DFT results

At the LDA level, a sheet of MoS2 shows a mean NN distance of 2.401 Å, a thickness between the outermost atoms of 3.219 Å, a lattice constant a of 3.087 Å and an avg. NN distance at the Mo site (6 neighbors) of 2.401 Å.
At the rev-vdW-DF2 level, Pb3ZrSn2O9 [P4mm] (in the Pb3ZrTi2O9 lattice) shows a mean NN distance of 2.116 Å and an average first-shell bond length around the Sn site of 1.988 Å.